crystal	case	theory	remark	result
anatase-phase TiO2 with 1 Ti replaced by B and 1 O replaced by F in a cell of 8 formula units	stress-free P1 structure, lowest-energy arrangement identified	r²SCAN+rVV10	not checked against measurements	mean bond length of B 1.379 Å; shortest bond of B 1.364 Å; effective coordination number of B 3; largest displacement of B from its ideal site 1.13 Å; mean bond length of Ti 1.934 Å; shortest bond of Ti 1.799 Å
the 180° domain wall on (10-10) in wurtzite BN	the zigzag inversion boundary IDB*, at +4% biaxial strain across the polar axis	r²SCAN+rVV10	-	mean bond length of B (inside a domain) 1.603 Å; mean bond length of B (at the wall) 1.597 Å; mean bond length of B (at the moving wall's transition state) 1.587 Å